First-principles data

Compound & Symmetry & Theory & Colour CIELAB (L*) & Colour CIELAB (a*) & Colour CIELAB (b*) & Colour CIELAB (C*) \\
\hline
Na6Au7Cd16 & Fm-3m & r2SCAN & 89 & 0.00 & -2 & 2 \\
MgZrNiZn intermetallic & #216 & r2SCAN & 73 & -1 & -6 & 6 \\
In3SbSe2 & #139 & r²SCAN+rVV10 & 73 & -2 & -7 & 7 \\
La2NiGa7 intermetallic & #109 & r2SCAN & 81 & 0.00 & 1 & 1 \\
Ba2ZnFeO6 (barium zinc iron oxide) & #225 & r²SCAN+U & 58 & -1 & 5 & 5 \\
MnFeN2 (manganese iron nitride) & #160 & r2SCAN & 73 & 3 & 1 & 4 \\
Ni2Ga3 intermetallic & #164 & r2SCAN & 75 & -1 & 0.00 & 1 \\
DyNi2Ge2 (dysprosium nickel germanide) & #139 & r2SCAN & 68 & 1 & -2 & 2 \\
Mo2C & Pnnm & r2SCAN & 79 & 1 & 2 & 2 \\
Ca2Pd6P (calcium palladium phosphide) & #166 & r2SCAN & 72 & -1 & 0.00 & 1 \\
Cu3Ag intermetallic & #11 & r2SCAN & 86 & 1 & 7 & 7 \\
Ca3Pd3Ga8 & C2/m & r2SCAN & 83 & -1 & 4 & 4 \\
Ta3Mo intermetallic & #51 & r2SCAN & 76 & 2 & 0.00 & 2 \\
MnCo2Zn2 & R-3m & r2SCAN & 75 & 2 & -2 & 3 \\
Y3ZrAl8 intermetallic & #160 & r2SCAN & 83 & -1 & 5 & 5 \\
KHg2 & Imma & r2SCAN & 58 & 10 & -13 & 16 \\